First-principles data

According to PBEsol, HfZrTiSnO8 (P2) (1 + 1 superlattice) has a mean distance from Ti to its 6 nearest neighbours of 1.973 Å and a mean distance from Sn to its 6 nearest neighbours of 2.070 Å.